Relaxed structures from a DFT study of these cases, among others:
- the reaction O(surface) + 2 HF(g) → 2 F(surface) + H2O(g) on initially bare anatase TiO2(001), after replacing 0.8 O per nm² by 2 F each
- the reaction O(surface) + F2(g) → 2 F(surface) + 1/2 O2(g) on initially bare anatase TiO2(001), after replacing 0.8 O per nm² by 2 F each
- the reaction O(surface) + 2 HF(g) → 2 F(surface) + H2O(g) on initially bare anatase TiO2(001), after replacing 1.6 O per nm² by 2 F each
- the reaction O(surface) + F2(g) → 2 F(surface) + 1/2 O2(g) on initially bare anatase TiO2(001), after replacing 1.6 O per nm² by 2 F each
- the removal of one surface atom as TiF4(g) on initially bare anatase TiO2(001), after replacing 1.6 O per nm² by 2 F each
- the reaction O(surface) + 2 HF(g) → 2 F(surface) + H2O(g) on initially bare anatase TiO2(001), after replacing 3.1 O per nm² by 2 F each
- the reaction O(surface) + F2(g) → 2 F(surface) + 1/2 O2(g) on initially bare anatase TiO2(001), after replacing 3.1 O per nm² by 2 F each
- the removal of one surface atom as TiF4(g) on initially bare anatase TiO2(001), after replacing 3.1 O per nm² by 2 F each

They can include metastable forms and reference structures, such as a clean host or a free molecule. Learned potentials proposed many of the starting structures, and made any amorphous part.

The surface at one coverage (F2O71Ti36), relaxed in r2SCAN+rVV10 with the first 54 atoms held:
109
Lattice="11.3252 0 0 0 11.3252 0 0 0 28" pbc="T T F"
O 3.769 2.027 2
O 7.544 2.027 2
O 11.319 2.027 2
O 3.769 5.802 2
O 7.544 5.802 2
O 11.319 5.802 2
O 3.769 9.577 2
O 7.544 9.577 2
O 11.319 9.577 2
Ti 3.769 3.681 2.552
Ti 7.544 3.681 2.552
Ti 11.319 3.681 2.552
Ti 3.769 7.456 2.552
Ti 7.544 7.456 2.552
Ti 11.319 7.456 2.552
Ti 3.769 11.231 2.552
Ti 7.544 11.231 2.552
Ti 11.319 11.231 2.552
O 1.882 0.134 2.915
O 5.657 0.134 2.915
O 9.432 0.134 2.915
O 1.882 3.909 2.915
O 5.657 3.909 2.915
O 9.432 3.909 2.915
O 1.882 7.684 2.915
O 5.657 7.684 2.915
O 9.432 7.684 2.915
O 3.769 3.637 4.476
O 7.544 3.637 4.476
O 11.319 3.637 4.476
O 3.769 7.412 4.476
O 7.544 7.412 4.476
O 11.319 7.412 4.476
O 3.769 11.187 4.476
O 7.544 11.187 4.476
O 11.319 11.187 4.476
Ti 1.881 3.761 4.87
Ti 5.657 3.761 4.87
Ti 9.432 3.761 4.87
Ti 1.881 7.536 4.87
Ti 5.657 7.536 4.87
Ti 9.432 7.536 4.87
Ti 1.881 11.311 4.87
Ti 5.657 11.311 4.87
Ti 9.432 11.311 4.87
O 1.881 1.839 5.289
O 5.657 1.839 5.289
O 9.432 1.839 5.289
O 1.881 5.614 5.289
O 5.657 5.614 5.289
O 9.432 5.614 5.289
O 1.881 9.389 5.289
O 5.657 9.389 5.289
O 9.432 9.389 5.289
O 1.89 3.73 6.852
O 5.655 3.721 6.858
O 9.421 3.73 6.852
O 1.915 7.501 6.852
O 5.655 7.508 6.86
O 9.396 7.501 6.852
O 1.815 11.281 6.872
O 5.656 11.277 6.861
O 9.496 11.281 6.872
Ti 1.913 5.637 7.247
Ti 9.398 5.637 7.247
Ti 1.846 1.86 7.283
Ti 5.656 1.874 7.289
Ti 9.466 1.86 7.283
Ti 5.656 5.653 7.267
Ti 1.839 9.413 7.283
Ti 5.656 9.43 7.295
Ti 9.472 9.412 7.283
O 11.318 5.603 7.617
O 3.755 1.747 7.682
O 7.556 1.747 7.682
O 11.318 1.909 7.7
O 3.781 5.523 7.657
O 7.53 5.523 7.657
O 11.318 9.239 7.672
O 3.752 9.33 7.686
O 7.559 9.33 7.686
O 5.656 1.991 9.245
O 1.885 5.739 9.195
O 9.426 5.739 9.195
O 5.656 5.782 9.227
O 5.656 9.528 9.246
O 1.853 2.018 9.253
O 9.459 2.018 9.253
O 1.829 9.485 9.253
O 9.482 9.485 9.253
Ti 11.318 5.693 9.502
Ti 3.756 1.768 9.593
Ti 7.555 1.768 9.593
Ti 3.777 5.555 9.591
Ti 7.535 5.555 9.591
Ti 3.75 9.317 9.595
Ti 7.561 9.317 9.595
Ti 11.318 2.311 9.701
Ti 11.318 9.083 9.725
O 3.744 0.101 10.107
O 7.568 0.102 10.107
O 3.771 3.903 10.136
O 7.54 3.903 10.136
O 3.754 7.65 10.126
O 7.557 7.65 10.126
O 11.318 4.013 10.239
O 11.319 7.389 10.239
F 11.318 1.338 11.162
F 11.318 10.001 11.227

The surface at one coverage (F2O71Ti36), relaxed in r2SCAN+rVV10 with the first 54 atoms held:
109
Lattice="11.3252 0 0 0 11.3252 0 0 0 28" pbc="T T F"
O 3.769 2.027 2
O 7.544 2.027 2
O 11.319 2.027 2
O 3.769 5.802 2
O 7.544 5.802 2
O 11.319 5.802 2
O 3.769 9.577 2
O 7.544 9.577 2
O 11.319 9.577 2
Ti 3.769 3.681 2.552
Ti 7.544 3.681 2.552
Ti 11.319 3.681 2.552
Ti 3.769 7.456 2.552
Ti 7.544 7.456 2.552
Ti 11.319 7.456 2.552
Ti 3.769 11.231 2.552
Ti 7.544 11.231 2.552
Ti 11.319 11.231 2.552
O 1.882 0.134 2.915
O 5.657 0.134 2.915
O 9.432 0.134 2.915
O 1.882 3.909 2.915
O 5.657 3.909 2.915
O 9.432 3.909 2.915
O 1.882 7.684 2.915
O 5.657 7.684 2.915
O 9.432 7.684 2.915
O 3.769 3.637 4.476
O 7.544 3.637 4.476
O 11.319 3.637 4.476
O 3.769 7.412 4.476
O 7.544 7.412 4.476
O 11.319 7.412 4.476
O 3.769 11.187 4.476
O 7.544 11.187 4.476
O 11.319 11.187 4.476
Ti 1.881 3.761 4.87
Ti 5.657 3.761 4.87
Ti 9.432 3.761 4.87
Ti 1.881 7.536 4.87
Ti 5.657 7.536 4.87
Ti 9.432 7.536 4.87
Ti 1.881 11.311 4.87
Ti 5.657 11.311 4.87
Ti 9.432 11.311 4.87
O 1.881 1.839 5.289
O 5.657 1.839 5.289
O 9.432 1.839 5.289
O 1.881 5.614 5.289
O 5.657 5.614 5.289
O 9.432 5.614 5.289
O 1.881 9.389 5.289
O 5.657 9.389 5.289
O 9.432 9.389 5.289
O 9.297 7.541 6.808
O 5.629 11.287 6.845
O 1.913 3.72 6.891
O 5.539 3.712 6.859
O 9.495 3.72 6.865
O 1.84 7.518 6.87
O 5.835 7.514 6.884
O 1.849 11.262 6.857
O 9.469 11.285 6.853
Ti 5.645 1.857 7.248
Ti 9.487 1.891 7.24
Ti 9.403 9.414 7.227
Ti 1.845 1.869 7.254
Ti 5.785 5.607 7.298
Ti 9.474 5.686 7.281
Ti 1.812 9.374 7.254
Ti 5.719 9.395 7.254
Ti 1.731 5.62 7.386
O 11.251 5.62 7.514
O 7.545 1.852 7.633
O 3.745 1.702 7.676
O 0.015 1.778 7.682
O 7.556 5.269 7.698
O 3.863 5.744 7.674
O 3.76 9.339 7.664
O 11.277 9.364 7.715
O 7.544 9.59 7.673
O 9.154 6.361 9.123
O 9.471 1.818 9.199
O 5.644 1.879 9.23
O 1.968 5.601 9.224
O 9.365 9.21 9.213
O 5.669 9.511 9.243
O 1.856 1.845 9.276
O 5.759 5.641 9.349
O 1.836 9.345 9.281
Ti 3.747 1.644 9.54
Ti 7.557 1.882 9.528
Ti 3.741 5.78 9.487
Ti 3.761 9.34 9.512
Ti 11.309 1.55 9.674
Ti 11.302 9.43 9.691
Ti 7.492 9.852 9.676
Ti 7.552 5.294 9.766
F 3.803 3.717 10.032
O 3.811 7.577 10.023
O 3.741 11.275 10.06
O 7.661 3.554 10.232
O 11.234 11.164 10.228
O 7.581 0.206 10.296
Ti 9.137 7.538 10.578
O 10.868 8.147 10.915
O 7.735 8.694 10.995
F 11.278 2.64 11.061
O 8.112 6.158 11.274

The surface at one coverage (F2O71Ti36), relaxed in r2SCAN+rVV10 with the first 54 atoms held:
109
Lattice="11.3252 0 0 0 11.3252 0 0 0 28" pbc="T T F"
O 3.769 2.027 2
O 7.544 2.027 2
O 11.319 2.027 2
O 3.769 5.802 2
O 7.544 5.802 2
O 11.319 5.802 2
O 3.769 9.577 2
O 7.544 9.577 2
O 11.319 9.577 2
Ti 3.769 3.681 2.552
Ti 7.544 3.681 2.552
Ti 11.319 3.681 2.552
Ti 3.769 7.456 2.552
Ti 7.544 7.456 2.552
Ti 11.319 7.456 2.552
Ti 3.769 11.231 2.552
Ti 7.544 11.231 2.552
Ti 11.319 11.231 2.552
O 1.882 0.134 2.915
O 5.657 0.134 2.915
O 9.432 0.134 2.915
O 1.882 3.909 2.915
O 5.657 3.909 2.915
O 9.432 3.909 2.915
O 1.882 7.684 2.915
O 5.657 7.684 2.915
O 9.432 7.684 2.915
O 3.769 3.637 4.476
O 7.544 3.637 4.476
O 11.319 3.637 4.476
O 3.769 7.412 4.476
O 7.544 7.412 4.476
O 11.319 7.412 4.476
O 3.769 11.187 4.476
O 7.544 11.187 4.476
O 11.319 11.187 4.476
Ti 1.881 3.761 4.87
Ti 5.657 3.761 4.87
Ti 9.432 3.761 4.87
Ti 1.881 7.536 4.87
Ti 5.657 7.536 4.87
Ti 9.432 7.536 4.87
Ti 1.881 11.311 4.87
Ti 5.657 11.311 4.87
Ti 9.432 11.311 4.87
O 1.881 1.839 5.289
O 5.657 1.839 5.289
O 9.432 1.839 5.289
O 1.881 5.614 5.289
O 5.657 5.614 5.289
O 9.432 5.614 5.289
O 1.881 9.389 5.289
O 5.657 9.389 5.289
O 9.432 9.389 5.289
O 9.312 7.529 6.817
O 5.6 11.29 6.842
O 1.948 3.723 6.884
O 5.488 3.728 6.86
O 9.468 3.733 6.873
O 1.786 7.517 6.876
O 5.899 7.529 6.869
O 1.842 11.265 6.85
O 9.479 11.291 6.851
Ti 9.477 1.887 7.247
Ti 5.719 9.39 7.249
Ti 9.398 9.411 7.223
Ti 1.869 1.837 7.266
Ti 5.59 1.843 7.261
Ti 5.766 5.599 7.251
Ti 9.495 5.672 7.299
Ti 1.8 9.354 7.25
Ti 1.755 5.575 7.391
O 7.523 1.872 7.629
O 11.281 5.614 7.565
O 3.878 6.032 7.599
O 0.012 1.842 7.692
O 3.735 1.755 7.719
O 7.518 5.321 7.717
O 3.751 9.363 7.654
O 11.26 9.395 7.716
O 7.547 9.632 7.665
O 9.173 6.27 9.148
O 9.452 1.745 9.19
O 5.629 1.754 9.229
O 2.151 5.378 9.224
O 9.347 9.107 9.201
O 5.67 9.463 9.223
O 1.855 1.622 9.259
O 1.818 9.316 9.265
O 5.64 5.463 9.374
Ti 3.816 6.039 9.409
Ti 7.536 1.826 9.515
Ti 3.747 9.393 9.518
Ti 3.738 1.47 9.668
Ti 11.302 1.492 9.659
Ti 11.286 9.39 9.692
Ti 7.486 9.807 9.675
Ti 7.519 5.237 9.769
O 7.661 3.507 10.214
O 3.794 7.678 10.161
O 11.176 11.104 10.241
O 7.59 0.15 10.293
O 3.75 11.106 10.255
Ti 9.128 7.499 10.57
F 3.744 2.744 10.909
O 10.85 8.096 10.919
F 11.296 2.635 10.994
O 7.734 8.651 11.001
O 8.034 6.121 11.248

The surface at one coverage (F4O70Ti36), relaxed in r2SCAN+rVV10 with the first 54 atoms held:
110
Lattice="11.3252 0 0 0 11.3252 0 0 0 28" pbc="T T F"
O 3.769 2.027 2
O 7.544 2.027 2
O 11.319 2.027 2
O 3.769 5.802 2
O 7.544 5.802 2
O 11.319 5.802 2
O 3.769 9.577 2
O 7.544 9.577 2
O 11.319 9.577 2
Ti 3.769 3.681 2.552
Ti 7.544 3.681 2.552
Ti 11.319 3.681 2.552
Ti 3.769 7.456 2.552
Ti 7.544 7.456 2.552
Ti 11.319 7.456 2.552
Ti 3.769 11.231 2.552
Ti 7.544 11.231 2.552
Ti 11.319 11.231 2.552
O 1.882 0.134 2.915
O 5.657 0.134 2.915
O 9.432 0.134 2.915
O 1.882 3.909 2.915
O 5.657 3.909 2.915
O 9.432 3.909 2.915
O 1.882 7.684 2.915
O 5.657 7.684 2.915
O 9.432 7.684 2.915
O 3.769 3.637 4.476
O 7.544 3.637 4.476
O 11.319 3.637 4.476
O 3.769 7.412 4.476
O 7.544 7.412 4.476
O 11.319 7.412 4.476
O 3.769 11.187 4.476
O 7.544 11.187 4.476
O 11.319 11.187 4.476
Ti 1.881 3.761 4.87
Ti 5.657 3.761 4.87
Ti 9.432 3.761 4.87
Ti 1.881 7.536 4.87
Ti 5.657 7.536 4.87
Ti 9.432 7.536 4.87
Ti 1.881 11.311 4.87
Ti 5.657 11.311 4.87
Ti 9.432 11.311 4.87
O 1.881 1.839 5.289
O 5.657 1.839 5.289
O 9.432 1.839 5.289
O 1.881 5.614 5.289
O 5.657 5.614 5.289
O 9.432 5.614 5.289
O 1.881 9.389 5.289
O 5.657 9.389 5.289
O 9.432 9.389 5.289
O 5.64 7.506 6.847
O 1.943 3.726 6.874
O 5.582 3.735 6.867
O 9.445 3.732 6.855
O 1.863 7.513 6.856
O 9.46 7.497 6.855
O 1.855 11.278 6.856
O 5.744 11.28 6.867
O 9.369 11.286 6.875
Ti 5.655 1.847 7.29
Ti 1.928 1.858 7.299
Ti 9.393 1.867 7.3
Ti 1.91 5.634 7.272
Ti 5.588 5.621 7.255
Ti 9.463 5.636 7.261
Ti 1.846 9.414 7.264
Ti 5.725 9.399 7.255
Ti 9.394 9.418 7.274
O 7.529 5.596 7.634
O 3.781 9.408 7.633
O 3.785 1.709 7.691
O 11.321 1.773 7.696
O 7.529 1.939 7.707
O 0.017 5.528 7.67
O 3.754 5.697 7.68
O 7.555 9.254 7.662
O 11.29 9.336 7.676
O 5.616 5.723 9.218
O 9.434 5.699 9.209
O 1.91 5.757 9.25
O 5.702 9.402 9.216
O 1.878 9.472 9.21
O 1.929 1.885 9.263
O 5.649 1.91 9.267
O 9.401 1.975 9.261
O 9.379 9.454 9.253
Ti 7.529 5.659 9.508
Ti 3.78 9.439 9.506
Ti 11.324 1.735 9.59
Ti 0.012 5.523 9.592
Ti 11.29 9.299 9.595
Ti 3.789 1.515 9.722
Ti 7.529 2.265 9.706
Ti 3.759 6.052 9.698
Ti 7.546 9.051 9.713
O 11.3 0.054 10.085
O 0.021 3.856 10.093
O 11.306 7.63 10.115
O 7.51 3.969 10.22
O 7.546 7.361 10.231
O 3.772 7.746 10.229
O 3.81 11.139 10.215
F 7.556 1.29 11.162
F 3.767 2.448 11.208
F 3.774 5.082 11.158
F 7.507 9.985 11.199

The surface at one coverage (F4O70Ti36), relaxed in r2SCAN+rVV10 with the first 54 atoms held:
110
Lattice="11.3252 0 0 0 11.3252 0 0 0 28" pbc="T T F"
O 3.769 2.027 2
O 7.544 2.027 2
O 11.319 2.027 2
O 3.769 5.802 2
O 7.544 5.802 2
O 11.319 5.802 2
O 3.769 9.577 2
O 7.544 9.577 2
O 11.319 9.577 2
Ti 3.769 3.681 2.552
Ti 7.544 3.681 2.552
Ti 11.319 3.681 2.552
Ti 3.769 7.456 2.552
Ti 7.544 7.456 2.552
Ti 11.319 7.456 2.552
Ti 3.769 11.231 2.552
Ti 7.544 11.231 2.552
Ti 11.319 11.231 2.552
O 1.882 0.134 2.915
O 5.657 0.134 2.915
O 9.432 0.134 2.915
O 1.882 3.909 2.915
O 5.657 3.909 2.915
O 9.432 3.909 2.915
O 1.882 7.684 2.915
O 5.657 7.684 2.915
O 9.432 7.684 2.915
O 3.769 3.637 4.476
O 7.544 3.637 4.476
O 11.319 3.637 4.476
O 3.769 7.412 4.476
O 7.544 7.412 4.476
O 11.319 7.412 4.476
O 3.769 11.187 4.476
O 7.544 11.187 4.476
O 11.319 11.187 4.476
Ti 1.881 3.761 4.87
Ti 5.657 3.761 4.87
Ti 9.432 3.761 4.87
Ti 1.881 7.536 4.87
Ti 5.657 7.536 4.87
Ti 9.432 7.536 4.87
Ti 1.881 11.311 4.87
Ti 5.657 11.311 4.87
Ti 9.432 11.311 4.87
O 1.881 1.839 5.289
O 5.657 1.839 5.289
O 9.432 1.839 5.289
O 1.881 5.614 5.289
O 5.657 5.614 5.289
O 9.432 5.614 5.289
O 1.881 9.389 5.289
O 5.657 9.389 5.289
O 9.432 9.389 5.289
O 5.65 11.275 6.85
O 9.468 11.307 6.813
O 1.942 3.731 6.878
O 5.513 3.726 6.856
O 9.43 3.738 6.884
O 1.8 7.509 6.869
O 5.858 7.511 6.859
O 9.331 7.516 6.883
O 1.857 11.271 6.852
Ti 5.686 5.6 7.228
Ti 1.846 9.357 7.245
Ti 9.422 9.442 7.241
Ti 1.879 1.841 7.268
Ti 5.602 1.827 7.26
Ti 9.483 1.881 7.254
Ti 9.482 5.675 7.33
Ti 5.731 9.377 7.258
Ti 1.732 5.583 7.37
O 7.536 1.822 7.639
O 11.252 5.62 7.58
O 3.834 6.023 7.582
O 3.793 9.353 7.645
O 3.752 1.741 7.691
O 0.014 1.844 7.696
O 7.485 5.388 7.746
O 11.305 9.364 7.653
O 7.561 9.494 7.68
O 9.445 9.834 9.117
O 1.889 1.74 9.246
O 9.452 1.701 9.209
O 5.634 1.76 9.21
O 2.1 5.389 9.215
O 1.864 9.41 9.218
O 5.708 9.416 9.243
O 5.534 5.347 9.321
Ti 3.755 6.033 9.409
O 9.162 5.986 9.41
Ti 7.549 1.732 9.522
Ti 3.789 9.408 9.513
Ti 11.302 9.57 9.591
Ti 3.758 1.494 9.662
Ti 0.011 1.586 9.684
Ti 7.392 5.12 9.668
Ti 7.588 9.751 9.664
O 3.767 7.674 10.143
O 7.603 3.454 10.189
O 3.777 11.129 10.233
O 7.49 0.093 10.337
O 0.063 11.247 10.329
O 10.859 8.113 10.56
O 8.059 8.467 10.829
F 3.794 2.756 10.917
Ti 9.341 7.153 10.885
F 11.284 2.799 10.956
F 7.437 6.038 11.256
F 9.735 6.456 12.448

The surface at one coverage (F4O70Ti36), relaxed in r2SCAN+rVV10 with the first 54 atoms held:
110
Lattice="11.3252 0 0 0 11.3252 0 0 0 28" pbc="T T F"
O 3.769 2.027 2
O 7.544 2.027 2
O 11.319 2.027 2
O 3.769 5.802 2
O 7.544 5.802 2
O 11.319 5.802 2
O 3.769 9.577 2
O 7.544 9.577 2
O 11.319 9.577 2
Ti 3.769 3.681 2.552
Ti 7.544 3.681 2.552
Ti 11.319 3.681 2.552
Ti 3.769 7.456 2.552
Ti 7.544 7.456 2.552
Ti 11.319 7.456 2.552
Ti 3.769 11.231 2.552
Ti 7.544 11.231 2.552
Ti 11.319 11.231 2.552
O 1.882 0.134 2.915
O 5.657 0.134 2.915
O 9.432 0.134 2.915
O 1.882 3.909 2.915
O 5.657 3.909 2.915
O 9.432 3.909 2.915
O 1.882 7.684 2.915
O 5.657 7.684 2.915
O 9.432 7.684 2.915
O 3.769 3.637 4.476
O 7.544 3.637 4.476
O 11.319 3.637 4.476
O 3.769 7.412 4.476
O 7.544 7.412 4.476
O 11.319 7.412 4.476
O 3.769 11.187 4.476
O 7.544 11.187 4.476
O 11.319 11.187 4.476
Ti 1.881 3.761 4.87
Ti 5.657 3.761 4.87
Ti 9.432 3.761 4.87
Ti 1.881 7.536 4.87
Ti 5.657 7.536 4.87
Ti 9.432 7.536 4.87
Ti 1.881 11.311 4.87
Ti 5.657 11.311 4.87
Ti 9.432 11.311 4.87
O 1.881 1.839 5.289
O 5.657 1.839 5.289
O 9.432 1.839 5.289
O 1.881 5.614 5.289
O 5.657 5.614 5.289
O 9.432 5.614 5.289
O 1.881 9.389 5.289
O 5.657 9.389 5.289
O 9.432 9.389 5.289
O 5.603 3.719 6.847
O 9.281 7.54 6.818
O 1.852 3.725 6.879
O 9.495 3.718 6.867
O 1.843 7.519 6.858
O 5.81 7.512 6.878
O 1.928 11.265 6.869
O 5.558 11.283 6.859
O 9.454 11.28 6.857
Ti 9.391 9.423 7.226
Ti 1.898 1.861 7.27
Ti 5.582 1.853 7.261
Ti 9.496 1.89 7.256
Ti 1.72 5.62 7.347
Ti 5.726 5.618 7.263
Ti 9.481 5.682 7.264
Ti 1.892 9.373 7.264
Ti 5.635 9.405 7.274
O 11.234 5.639 7.491
O 7.539 1.82 7.637
O 3.854 5.644 7.639
O 0.025 1.763 7.691
O 3.75 1.906 7.702
O 7.562 5.256 7.706
O 3.763 9.283 7.717
O 11.287 9.413 7.72
O 7.519 9.589 7.711
O 9.47 1.829 9.21
O 5.632 1.875 9.233
O 1.915 5.662 9.174
O 9.164 6.313 9.182
O 9.37 9.125 9.221
O 1.889 1.835 9.277
O 5.77 5.733 9.304
O 1.862 9.248 9.289
O 5.624 9.454 9.287
Ti 7.543 1.85 9.499
Ti 3.683 5.643 9.491
Ti 7.495 5.276 9.628
Ti 0.015 1.572 9.66
Ti 3.762 2.213 9.713
Ti 3.763 9.021 9.727
Ti 0.039 9.451 9.659
Ti 7.438 9.792 9.68
O 7.609 3.585 10.149
O 7.578 0.154 10.238
O 3.817 3.911 10.161
O 3.825 7.353 10.239
O 11.262 11.165 10.192
Ti 9.227 7.617 10.503
O 10.899 8.158 10.916
F 11.284 2.706 11.008
O 7.761 8.605 11
F 3.812 1.302 11.212
F 3.686 10.015 11.173
F 8.091 6.115 11.303

The surface at one coverage (F8O68Ti36), relaxed in r2SCAN+rVV10 with the first 54 atoms held:
112
Lattice="11.3252 0 0 0 11.3252 0 0 0 28" pbc="T T F"
O 3.769 2.027 2
O 7.544 2.027 2
O 11.319 2.027 2
O 3.769 5.802 2
O 7.544 5.802 2
O 11.319 5.802 2
O 3.769 9.577 2
O 7.544 9.577 2
O 11.319 9.577 2
Ti 3.769 3.681 2.552
Ti 7.544 3.681 2.552
Ti 11.319 3.681 2.552
Ti 3.769 7.456 2.552
Ti 7.544 7.456 2.552
Ti 11.319 7.456 2.552
Ti 3.769 11.231 2.552
Ti 7.544 11.231 2.552
Ti 11.319 11.231 2.552
O 1.882 0.134 2.915
O 5.657 0.134 2.915
O 9.432 0.134 2.915
O 1.882 3.909 2.915
O 5.657 3.909 2.915
O 9.432 3.909 2.915
O 1.882 7.684 2.915
O 5.657 7.684 2.915
O 9.432 7.684 2.915
O 3.769 3.637 4.476
O 7.544 3.637 4.476
O 11.319 3.637 4.476
O 3.769 7.412 4.476
O 7.544 7.412 4.476
O 11.319 7.412 4.476
O 3.769 11.187 4.476
O 7.544 11.187 4.476
O 11.319 11.187 4.476
Ti 1.881 3.761 4.87
Ti 5.657 3.761 4.87
Ti 9.432 3.761 4.87
Ti 1.881 7.536 4.87
Ti 5.657 7.536 4.87
Ti 9.432 7.536 4.87
Ti 1.881 11.311 4.87
Ti 5.657 11.311 4.87
Ti 9.432 11.311 4.87
O 1.881 1.839 5.289
O 5.657 1.839 5.289
O 9.432 1.839 5.289
O 1.881 5.614 5.289
O 5.657 5.614 5.289
O 9.432 5.614 5.289
O 1.881 9.389 5.289
O 5.657 9.389 5.289
O 9.432 9.389 5.289
O 1.91 3.739 6.848
O 9.419 7.502 6.844
O 5.65 11.282 6.849
O 5.732 3.731 6.872
O 9.326 3.747 6.867
O 1.962 7.497 6.863
O 5.59 7.512 6.871
O 1.818 11.288 6.87
O 9.495 11.276 6.871
Ti 5.729 1.843 7.273
Ti 9.444 1.849 7.283
Ti 1.786 1.851 7.273
Ti 1.976 5.617 7.26
Ti 5.656 5.621 7.282
Ti 9.344 5.625 7.263
Ti 1.865 9.392 7.27
Ti 5.584 9.404 7.269
Ti 9.517 9.39 7.26
O 11.289 1.98 7.634
O 11.322 5.564 7.62
O 0.018 9.274 7.627
O 7.563 1.733 7.689
O 3.77 1.845 7.65
O 3.799 5.507 7.695
O 7.518 5.713 7.712
O 7.543 9.392 7.653
O 3.742 9.483 7.698
O 5.693 1.794 9.231
O 1.839 1.917 9.23
O 1.919 5.655 9.238
O 9.416 5.783 9.235
O 9.481 9.341 9.234
O 5.621 9.492 9.229
O 9.42 1.885 9.269
O 5.651 5.667 9.28
O 1.868 9.415 9.273
Ti 0 5.577 9.443
Ti 3.764 1.858 9.499
Ti 7.536 9.421 9.508
F 11.301 11.3 9.478
Ti 7.565 1.492 9.707
Ti 3.796 5.278 9.727
Ti 7.521 6.032 9.716
Ti 0.007 9.448 9.732
Ti 3.747 9.784 9.698
Ti 11.293 2.078 9.759
O 11.278 3.883 10.008
F 0.053 7.453 10.011
O 3.717 0.151 10.206
O 3.806 3.577 10.185
O 7.49 7.723 10.226
O 7.608 11.119 10.211
F 3.796 8.793 11.142
F 7.498 2.454 11.168
F 7.606 5.057 11.165
F 3.736 6.182 11.225
F 0.018 1.605 11.448
F 11.283 9.601 11.474

The surface at one coverage (F14O65Ti36), relaxed in r2SCAN+rVV10 with the first 54 atoms held:
115
Lattice="11.3252 0 0 0 11.3252 0 0 0 28" pbc="T T F"
O 3.769 2.027 2
O 7.544 2.027 2
O 11.319 2.027 2
O 3.769 5.802 2
O 7.544 5.802 2
O 11.319 5.802 2
O 3.769 9.577 2
O 7.544 9.577 2
O 11.319 9.577 2
Ti 3.769 3.681 2.552
Ti 7.544 3.681 2.552
Ti 11.319 3.681 2.552
Ti 3.769 7.456 2.552
Ti 7.544 7.456 2.552
Ti 11.319 7.456 2.552
Ti 3.769 11.231 2.552
Ti 7.544 11.231 2.552
Ti 11.319 11.231 2.552
O 1.882 0.134 2.915
O 5.657 0.134 2.915
O 9.432 0.134 2.915
O 1.882 3.909 2.915
O 5.657 3.909 2.915
O 9.432 3.909 2.915
O 1.882 7.684 2.915
O 5.657 7.684 2.915
O 9.432 7.684 2.915
O 3.769 3.637 4.476
O 7.544 3.637 4.476
O 11.319 3.637 4.476
O 3.769 7.412 4.476
O 7.544 7.412 4.476
O 11.319 7.412 4.476
O 3.769 11.187 4.476
O 7.544 11.187 4.476
O 11.319 11.187 4.476
Ti 1.881 3.761 4.87
Ti 5.657 3.761 4.87
Ti 9.432 3.761 4.87
Ti 1.881 7.536 4.87
Ti 5.657 7.536 4.87
Ti 9.432 7.536 4.87
Ti 1.881 11.311 4.87
Ti 5.657 11.311 4.87
Ti 9.432 11.311 4.87
O 1.881 1.839 5.289
O 5.657 1.839 5.289
O 9.432 1.839 5.289
O 1.881 5.614 5.289
O 5.657 5.614 5.289
O 9.432 5.614 5.289
O 1.881 9.389 5.289
O 5.657 9.389 5.289
O 9.432 9.389 5.289
O 9.432 11.284 6.849
O 1.848 3.744 6.877
O 5.596 3.739 6.856
O 9.521 3.737 6.865
O 1.943 7.505 6.856
O 5.69 7.5 6.876
O 9.343 7.506 6.864
O 1.872 11.274 6.852
O 5.667 11.295 6.852
Ti 1.881 1.841 7.269
Ti 5.545 1.849 7.259
Ti 9.538 1.84 7.251
Ti 1.738 5.628 7.268
Ti 5.801 5.617 7.268
Ti 9.432 5.622 7.285
Ti 1.993 9.395 7.259
Ti 5.657 9.404 7.269
Ti 9.325 9.404 7.251
F 3.77 5.622 7.531
O 0.014 1.764 7.635
O 3.739 1.807 7.637
O 7.554 1.927 7.618
O 7.562 5.498 7.649
O 11.302 5.744 7.649
O 11.309 9.315 7.619
O 3.799 9.435 7.637
O 7.524 9.478 7.636
O 9.467 1.746 9.247
O 5.644 1.825 9.236
O 5.624 5.566 9.223
O 1.915 5.679 9.223
O 1.893 9.422 9.235
O 9.396 9.498 9.248
O 1.853 1.799 9.282
O 9.432 5.623 9.283
O 5.684 9.446 9.283
Ti 7.545 1.923 9.425
Ti 11.318 9.322 9.425
F 11.323 3.731 9.493
F 3.709 3.773 9.466
F 3.829 7.472 9.469
F 7.538 7.513 9.493
Ti 0.013 1.866 9.734
Ti 7.524 9.379 9.734
Ti 3.757 1.731 9.757
Ti 7.556 5.426 9.779
Ti 3.77 5.622 9.753
Ti 11.309 5.819 9.778
Ti 3.78 9.515 9.758
O 3.769 11.285 9.927
F 7.521 0.049 10.003
O 7.577 3.632 9.994
O 11.287 7.613 9.995
F 0.017 11.196 10.003
F 11.276 2.024 11.474
F 3.805 2.188 11.454
F 0.068 5.361 11.464
F 3.77 5.621 11.479
F 7.475 5.881 11.465
F 3.727 9.059 11.455
F 7.587 9.22 11.475
